Calculated properties

| compound | symmetry | system | method | out-of-plane (c-axis) ρλ product [10⁻¹⁶ Ω m²] |
|---|---|---|---|---|
| ScAlSi | I4/mmm | using the ScAlGe cell parameters | PBEsol | 14.36 |